Simulation summary

## cubic Sc2O3 in Ia-3, Al on Sc's site next to Zr on Sc's site, charge 0, C1 symmetry
HSE06 at r2SCAN's lattice results
mean Al–O distance (defect Al to 5 O neighbours): 1.958 angstrom